Computed values

SrMnInCl$_5$ (C2/c)
functional: r2SCAN+U+rVV10
hull distance: 97 meV atom⁻¹
mass density: 2.90 g/cc

Mn$_2$FeSe$_4$ (C2/m)
functional: DFT (r2SCAN)
heat of formation: -0.7 eV atom⁻¹

Tl2SrNb6Cl18 (R-3)
functional: DFT (r2SCAN)
average Tl Bader charge: 0.81 e
average Sr Bader charge: 1.65 e
average Nb Bader charge: 1.39 e
average Cl Bader charge: -0.65 e

BaCa$_2$MnSe$_4$ (Cmcm)
functional: r2SCAN+rVV10
average Ba Bader charge: 1.47 e
average Ca Bader charge: 1.50 e
average Mn Bader charge: 1.04 e
average Se Bader charge: -1.38 e